First-principles data

compound	system	theory	remark	energy difference from the polar Pca2_1 film, E − E<sub>film</sub>(Pca2_1) [meV per formula unit]
tetragonal (P42/nmc) HfO<sub>2</sub>:Sr with Sr at a cation-site fraction of 3.12% and compensating V_O at an O-site fraction of 1.56%	clamped to the polar phase's (111) plane at +1% biaxial strain, in its own lowest orientation, one quasi-random Hf31SrO63 cell	r2SCAN+rVV10	this method missed its lab check; the tetragonal cell is distorted, and is tetragonal only on average	37.0
m-Hf<sub>0.5</sub>Zr<sub>0.5</sub>O<sub>2</sub> (P21/c)	clamped to the polar phase's (111) plane at 0% biaxial strain, in its own lowest orientation, one quasi-random Hf16Zr16O64 cell	r²SCAN	not checked against measurements; the monoclinic phase is strongly distorted	26.6
tetragonal (P42/nmc) ZrO<sub>2</sub>:Ca with Ca at a cation-site fraction of 3.12% and compensating V_O at an O-site fraction of 1.56%	clamped to the polar phase's (111) plane at +3% biaxial strain, in its own lowest orientation, one quasi-random Zr31CaO63 cell	r2SCAN+rVV10	this method missed its lab check; the tetragonal cell is distorted, and is tetragonal only on average	-1.3
Al:ZrO<sub>2</sub> in the antipolar Pbca phase, 6.25 cation% Al, with compensating V_O on 1.56% of O sites	clamped to the polar phase's (111) plane at +2% biaxial strain, in its own lowest orientation, one quasi-random Zr30Al2O63 cell	r2SCAN+rVV10	not checked against measurements; the polar phase is strongly distorted	36.1
tetragonal (P42/nmc) HfO2	clamped to the polar phase's (101) plane at -2% biaxial strain, in its own lowest orientation	r²SCAN	the same calculation in r2SCAN+rVV10 missed its lab check	83.8
P21/c Hf<sub>0.5</sub>Zr<sub>0.5</sub>O<sub>2</sub> with 6.25% of the cations replaced by Ge	clamped to the polar phase's (001) plane at -2% biaxial strain, in its own lowest orientation, one quasi-random Hf15Zr15Ge2O64 cell	r2SCAN+rVV10	not checked against measurements	-33.1
polar Pca2₁ phase of HfO<sub>2</sub> with 6.25 cat.% Al and compensating vacancies on 1.56% of O sites	clamped to the polar phase's (001) plane at +1% biaxial strain, in its own lowest orientation, one quasi-random Hf30Al2O63 cell	r²SCAN	not checked against measurements	-5.2
monoclinic (P21/c) ZrO2	clamped to the polar phase's (001) plane at +3% biaxial strain, in its own lowest orientation	HSE06 on r2SCAN+rVV10 geometries	not checked against measurements	-129.1
antipolar orthorhombic (Pbca) Hf<sub>0.5</sub>Zr<sub>0.5</sub>O<sub>2</sub> doped with 6.25 cat.% Ti	clamped to the polar phase's (111) plane at -2% biaxial strain, in its own lowest orientation, one quasi-random Hf15Zr15Ti2O64 cell	r²SCAN	not checked against measurements	-19.2
antipolar orthorhombic (Pbca) ZrO<sub>2</sub> doped with 6.25 cat.% Si	clamped to the polar phase's (111) plane at 0% biaxial strain, in its own lowest orientation, one quasi-random Zr30Si2O64 cell	HSE06 on r2SCAN+rVV10 geometries	not checked against measurements	40.7
Gd:Hf<sub>0.5</sub>Zr<sub>0.5</sub>O<sub>2</sub> in the antipolar Pbca phase, 6.25 cation% Gd, with compensating V_O on 1.56% of O sites	clamped to the polar phase's (111) plane at +1% biaxial strain, in its own lowest orientation, one quasi-random Hf15Zr15Gd2O63 cell	r2SCAN+rVV10	not checked against measurements	-11.6
antipolar orthorhombic (Pbca) HfO<sub>2</sub> doped with 6.25 cat.% Ce	clamped to the polar phase's (111) plane at -1% biaxial strain, in its own lowest orientation, one quasi-random Hf30Ce2O64 cell	r²SCAN	not checked against measurements	-12.1
polar Pca2₁ phase of HfO<sub>2</sub> with 3.12 cat.% Mg and compensating vacancies on 1.56% of O sites	clamped to the polar phase's (001) plane at +3% biaxial strain, in its own lowest orientation, one quasi-random Hf31MgO63 cell	GGA-PBEsol	not checked against measurements	-24.0
Si-doped tetragonal HfO<sub>2</sub> (P42/nmc) with 6.25% of the cation sites substituted	clamped to the polar phase's (001) plane at -2% biaxial strain, in its own lowest orientation, one quasi-random Hf30Si2O64 cell	LDA	the same calculation in r2SCAN+rVV10 missed its lab check; the tetragonal cell is distorted, and is tetragonal only on average	-28.2
polar orthorhombic Hf<sub>0.5</sub>Zr<sub>0.5</sub>O<sub>2</sub> (space group 29) with a cation-site Si fraction of 6.25%	clamped to the polar phase's (111) plane at 0% biaxial strain, in its own lowest orientation, one quasi-random Hf15Zr15Si2O64 cell	HSE06 on r2SCAN+rVV10 geometries	not checked against measurements	0.0
polar Pca2₁ phase of Hf<sub>0.5</sub>Zr<sub>0.5</sub>O<sub>2</sub> with 6.25 cat.% Sc and compensating vacancies on 1.56% of O sites	clamped to the polar phase's (111) plane at 0% biaxial strain, in its own lowest orientation, one quasi-random Hf15Zr15Sc2O63 cell	LDA	not checked against measurements	-0.2